solid Al(C17H30N3)(Me)2 (C17H30N3 has SMILES C1CCC(N=C([N-]C2CCCCC2)N2CCCC2)CC1), molecular crystal, space group Pbcn, 4 formula units per primitive cell; r²SCAN+rVV10//rev-vdW-DF2 (remark: the same calculation in rev-vdW-DF2 missed its lab check on differences between like compounds); electronic sublimation energy (no vibrational corrections): 147.0 kJ mol⁻¹; estimated sublimation enthalpy ΔH_sub at 298 K (static ΔE_sub − 2RT): 142.0 kJ mol⁻¹
solid Zr(C12H17)(C7H7) (C12H17 has SMILES C=C[CH-]C1=CCC2CC1C2(C)C, C7H7 has SMILES C1=CC=C[CH-]C=C1), molecular crystal, space group P212121, 4 formula units per primitive cell, an ordered model of a disordered crystal; rev-vdW-DF2 (remark: this method missed its lab check on differences between like compounds; this functional's sublimation energies depend on the pseudopotentials); electronic sublimation energy (no vibrational corrections): 125.1 kJ mol⁻¹; estimated sublimation enthalpy ΔH_sub at 298 K (static ΔE_sub − 2RT): 120.2 kJ mol⁻¹; E_coh (relative to isolated molecules at the in-crystal geometry): 128.2 kJ mol⁻¹; conformational energy change from the in-crystal to the relaxed gas-phase geometry: -3.0 kJ mol⁻¹
sublimation 1/2 Al2(C9H10NO)2(Me)4(s) → AlC11H16NO(g) (C9H10NO has SMILES [O-]C1CCCc2cccnc21), molecular crystal, space group C2, 1 formula unit per primitive cell, an ordered model of a disordered crystal; PBE0-D4//rev-vdW-DF2 (remark: the same calculation in rev-vdW-DF2 missed its lab check on differences between like compounds); electronic sublimation energy (no vibrational corrections): 151.6 kJ mol⁻¹; estimated sublimation enthalpy ΔH_sub at 298 K (static ΔE_sub − 2RT): 146.7 kJ mol⁻¹
solid Hf(C6H7N2)2(NMe2)2 (C6H7N2 has SMILES CN=c1cccc[n-]1), molecular crystal, space group Fdd2, 2 formula units per primitive cell, hypothetical packing copied from the Ti analogue; PBE0-D4//rev-vdW-DF2 (remark: the same calculation in rev-vdW-DF2 missed its lab check on differences between like compounds); electronic sublimation energy (no vibrational corrections): 113.1 kJ mol⁻¹; estimated sublimation enthalpy ΔH_sub at 298 K (static ΔE_sub − 2RT): 108.2 kJ mol⁻¹; D4 contribution to ΔE_sub (static): 134.2 kJ mol⁻¹